Computed values

[PBEsol] Sr₂CaI₆ (P6̄2m): electron effective mass = 0.43 mₑ
[GLLB-SC] Sr₂ZnPbS₄ (P2/m): electron effective mass = 0.41 mₑ
[r²SCAN+rVV10] CaSnPb₃S₅ (Imm2): electron effective mass = 0.27 mₑ
[PBEsol] Sc₅In₃N₈ (Pmmm): electron effective mass = 0.30 mₑ
[GLLB-SC] Sr₂TeCl₂ (P3̄m1): electron effective mass = 0.52 mₑ
[GAM] Mo₂SnPbO₈ (P2₁) (remark: doubtful): electron effective mass = 3.49 mₑ
[rVV10] Hf₂SSe₃ (P1̄) (remark: doubtful): electron effective mass = 0.41 mₑ
[SCAN+rVV10] KAgZrF₆ (P312): electron effective mass = 0.71 mₑ
[r²SCAN+rVV10] La₄O₄TeS (Cmmm): electron effective mass = 0.74 mₑ
[PBEsol] Pb₄S₃Se (Pmmn): electron effective mass = 0.38 mₑ
[LDA] Sr₃HgF₈ (Pm3̄m): electron effective mass = 0.59 mₑ
[SCAN] YScV₂O₈ (I4̄m2): electron effective mass = 1.15 mₑ
[LDA] HgSb₂F₈ (C2/m): electron effective mass = 1.55 mₑ
[PBEsol] BeAl₂Te₂Se₂ (P1) (remark: doubtful): electron effective mass = 0.42 mₑ
[r2SCAN] Ag₂CdTiSe₂Te₂ (Fmm2): electron effective mass = 0.90 mₑ
[rev-vdW-DF2] LuAuOSe (Cmme) (remark: doubtful): electron effective mass = 0.97 mₑ
[LDA] Rb2HSeI (P21/m): electron effective mass = 0.32 mₑ
[PBEsol] SrCaSn2S4 (P2/m): electron effective mass = 0.26 mₑ
[TASK] SrAu₂SiS₃Se (P1): electron effective mass = 0.33 mₑ
[PBEsol] InAl4BiSb4 (Cm): electron effective mass = 0.05 mₑ
[r²SCAN+D3(BJ)-ATM] BaCu₂SiSe₂Te₂ (C2): electron effective mass = 0.47 mₑ
[PBEsol] LaRhPoO₆ (P312): electron effective mass = 1.37 mₑ
[r2SCAN] CsRb2InBr3Cl (Pm): electron effective mass = 0.70 mₑ
[r2SCAN] AuGaS₂ (I4̄2d): electron effective mass = 0.08 mₑ
[BEEF-vdW] HfSnGe₂O₈ (I4̄): electron effective mass = 0.27 mₑ
[mTASK] BaNb₂O₆ (C2/m): electron effective mass = 1.09 mₑ
[HSE06] BeHgMg2S4 (R3m): electron effective mass = 0.25 mₑ
[AM05] Sr₂Au₂SSeF₂ (P4mm): electron effective mass = 0.20 mₑ
[PBEsol] Al7AsSb6 (R3m): electron effective mass = 0.12 mₑ
[r2SCAN] Ba₂SeS₂ (Cmc2₁) (remark: doubtful): electron effective mass = 0.52 mₑ
[PBEsol] Ba₂SnOS₃ (Immm): electron effective mass = 0.30 mₑ
[r2SCAN] NaLiH₆PtO₆ (P3): electron effective mass = 1.28 mₑ